First-principles data

Nb<sub>2</sub>Cu (P4/mmm)
functional: PW91
cell volume per atom: 18.2 Å^3/atom